Computed values

Calculations on Nd3InN (space group Pm-3m) with DFT (PBEsol) yield a unit-cell parameter a of 4.883 Å, a mass per unit volume of 8.011 g/cm³, a ⟨d_NN⟩ of 2.643 Å and an average distance d_avg from Nd to the 2 nearest atoms of 2.441 Å. Experiment gives Nd3InN (Pm-3m) a = 4.949 Å (cubic). With DFT (PBEsol), we obtain for a F-for-O substitution (F_O) (4-fold site) in InCu7O4 (space group P2/m) (1 of 8 replaced) an average distance from the dopant site to its 4 nearest neighbors of 2.439 Å and a per-atom volume change ΔV/V_0 of -0.163 %. With revPBE, we obtain for an isolated sheet of BiAs2SbSe3Te3 (remark: doubtful) an electron affinity (EA) of 4.48 eV. Calculations on a H-for-O substitution (H_O) in scheelite-type calcium selenate (1 of 16 replaced) with DFT (r2SCAN) yield a net spin magnetic moment per cell of 1 Bohr magnetons and a largest local spin magnetic moment μ_spin of 0.428 Bohr magnetons. Calculations on CdZn3O4 (space group Pm) with mBJ yield a m_e* of 0.31 m_e. Calculations on the (0 1 0) surface of HfVO4 (space group Cmmm) (9.9-Å-thick slab) with DFT (PBEsol) yield a DOS within ~0.2 eV of E_F of 0.375 states/eV per atom, a spin polarisation in the vicinity of the Fermi level of 100 % and a largest local spin magnetic moment μ_spin of 1.307 Bohr magnetons. Calculations on the (11-20) surface of zinc(II) sulfide (space group R3m) (5.8-Å-thick slab) with DFT (PBE) yield a ⟨d_NN⟩ of 2.294 Å, a geometric slab thickness excluding atomic radii of 4.092 Å and a minimum distance between any two atoms of 2.261 Å. Calculations on ferroelectric lithium metatantalate (space group R3c) with DFT (PBEsol) yield an average electronic part of the relative permittivity of 5.100, an isotropically averaged refractive index n(λ → ∞) of 2.258 and a birefringence (n_e − n_o) of 0.024. Experimentally, it has an electronic permittivity of 4.53 (single crystal, along c, 300 K, infrared reflectivity fit), a refractive index of 2.18 (single crystal, at 633 nm, listed as n0) and a size of the birefringence of 0.002 (stoichiometric composition). With DFT (PBEsol), we obtain for Cu2AsBr (space group P3m1) a formation energy from the elements of -0.01 eV per atom. Calculations on the (0 0 1) surface of Ruddlesden-Popper dibarium stannate (space group I4/mmm) (13.3-Å-thick slab) with rigid-ion Morse (force field) yield a surface formation energy of 0.62 J/m². Calculations on a (110)-cut slab of gallium(III) arsenide (ca. 10 Å thick, outermost arsenic exchanged for antimony) with rev-vdW-DF2 yield an electron affinity (EA) of 4.25 eV. Calculations on a P-for-S substitution (P_S) (next to 2 Mg and 2 Zn) in MgZn3S4 (space group Pmm2) (doped with 6.25% phosphorus and biaxially strained by +3% in the (001) plane) with DFT (PBE) (remark: doubtful: the moment doesn't fit the electron count, so bands are partly filled on this k-mesh) yield a net spin magnetic moment per cell of 0.897 Bohr magnetons and a largest local spin magnetic moment μ_spin of 0.223 Bohr magnetons. With DFT (r2SCAN), we obtain for AlIn2Ga3P6 (space group Cm) a mass per unit volume of 4.054 g/cm³, a ⟨d_NN⟩ of 2.327 Å, a unit-cell parameter a of 13.34 Å, a b lattice parameter of 3.939 Å, a lattice constant c of 11.30 Å and a conventional unit-cell parameter β of 116.0 °. With SevenNet-0+D3(BJ) (machine-learned potential), we obtain for the (1 0 1) surface of MgZnO2 (space group I4_1/amd) (7.7-Å-thick slab) a surface formation energy of 1.65 J/m². Calculations on InSn (space group P6_3/mmc) with DFT (PBE) (remark: doubtful) yield a DOS within ~0.2 eV of E_F of 0.588 states/eV per atom and an average v_F of 10.21 10⁵ m/s. Calculations on In2CTe (space group R3m) with DFT (PBEsol) yield an average volume per atom of 24.3 Å^3/atom. Calculations on a neutral Sn-on-Zn antisite in MgZnSn2O6 (space group R3) (40-atom cell, from the pure elements) with DFT (PBE) yield an E_form of 1.69 eV. Calculations on a Pb-for-Ga substitution (Pb_Ga) in a sheet of gallium monosulfide (1 of 18 replaced) with hybrid DFT (HSE06) (remark: doubtful) yield an electron affinity (EA) of 4.14 eV. Calculations on the (0 1 0) surface of GaAl3PAs3 (space group Cm) (6.0-Å-thick slab) with HSE06@PBE yield an ionization potential of 5.77 eV. With PET-OMat-S (machine-learned potential), we obtain for Mg substituting for Zn in SrZn2Sb2 (space group P-3m1) (1 in 12) a substitution energy of -0.64 eV. Calculations on the (0 1 0) surface of IrMoO5 (space group Amm2) (5.9-Å-thick slab) with DFT (PBE) yield a ⟨d_NN⟩ of 1.890 Å, a geometric slab thickness excluding atomic radii of 4.875 Å and a minimum distance between any two atoms of 1.827 Å. Calculations on CsRbMg2Cl6 (space group P-6m2) with PET-OMAD-S (machine-learned potential) yield a highest zone-center phonon frequency of the computed cell of 382.7 cm-1. Calculations on an isolated sheet of BiInSe3 (space group R3m) (3L) with PET-MAD-S 1.6+D3(BJ) (machine-learned potential) yield a cleaving energy of 0.40 J/m². Calculations on a Mg-for-Li substitution (Mg_Li) in Na3LiI4 (space group P-43m) (1 of 4 replaced) with PBEsol+D3(BJ) (remark: doubtful: the moment doesn't fit the electron count, so bands are partly filled on this k-mesh) yield a computed largest eigenvalue gap in the neighborhood of the Fermi level of 3.480 eV and a computed energy separation between the highest filled and lowest empty states of 0.000 eV. Calculations on a Cd-for-Ga substitution (Cd_Ga) in InGaN2 (space group I-42d) (1 of 8 replaced) with DFT (PBEsol) (remark: doubtful) yield a net spin magnetic moment per cell of 0.403 Bohr magnetons and a largest local spin magnetic moment μ_spin of 0.061 Bohr magnetons. Calculations on the (001) surface of LuN (space group Fm-3m) (14.3 Å film) with WC (remark: doubtful: it includes the strain energy of another functional's geometry) yield a surface formation energy of 1.32 J/m². Calculations on an isolated sheet of WSSe (space group R3m) (1L nanosheet) with PBE+D3(BJ) yield a cleaving energy of 0.59 J/m². Calculations on a neutral K-on-Lu antisite in KLuF4 (space group R-3m) (24-atom cell, from the pure elements) with PET-OMat-S+D3(BJ) (machine-learned potential) yield an E_form of 12.33 eV. With DFT (PBE), we obtain for CsFe2As2 (space group I4/mmm) a DOS within ~0.2 eV of E_F of 0.787 states/eV per atom, a spin polarisation in the vicinity of the Fermi level of -64.96 % and a largest local spin magnetic moment μ_spin of 0.974 Bohr magnetons. With DFT (LDA), we obtain for HfPtSi2 (space group Pmn21) a DOS within ~0.2 eV of E_F of 0.303 states/eV per atom. With DFT (PBEsol), we obtain for β-HgS (space group F-43m) (remark: doubtful) a polycrystalline P-wave velocity of 3.223 km s⁻¹, a shear sound speed (polycrystalline) of 1.349 km s⁻¹ and a Θ_D (elastic) of 154.3 K. As measured, HgS (cinnabar, P3121) has a longitudinal speed of sound of 2.4 km/s and a transverse speed of sound of 1.27 km/s. As measured, HgS (phase not stated) has a Debye temperature of 152 K (calorimetric, extrapolated to 0 K). With DFT (PBEsol), we obtain for the (11-20) surface of RhCo (space group R-3m) (7.8-Å-thick slab) a DOS within ~0.2 eV of E_F of 1.511 states/eV per atom, a spin polarisation in the vicinity of the Fermi level of -21.40 % and a largest local spin magnetic moment μ_spin of 1.922 Bohr magnetons.